We ran r²SCAN on Sc3B2N4 [Immm] and found that its net spin moment is 0.00 Bohr magnetons per atom.

When zinc-blende beryllium telluride is calculated with PBE, the net spin moment is 0.00 Bohr magnetons per atom.

We ran r²SCAN on SrMnCoGe2 [P4/nmm] and found that its net spin moment is 0.00 Bohr magnetons per atom.

When AsS3 [P6] is calculated with vdW-DF-cx, the net spin moment is 0.00 Bohr magnetons per atom.